First-principles data

At the PBEsol level, SrGeS3 (space group Pm-3m) shows a formation enthalpy of -0.8 eV atom⁻¹.

According to LDA, CdClI (space group #12) has a mh* (harmonic average over directions) of 0.832 m₀.

At the r²SCAN level, Ga3Al3N5P (space group Pmm2) shows a ρ_calc of 4.446 g/cm^3, an average nearest-neighbor distance ⟨dNN⟩ of 1.962 Å, a cell length a of 3.270 Å, a cell parameter along the b axis of 3.275 Å, a cell parameter along the c axis of 13.64 Å and a ⟨dNN⟩ (P site, 4-fold coordination) of 2.247 Å.

According to r²SCAN, Zn₆S₃Se₂Te (space group #160) has an average electron effective mass of 0.16 m₀.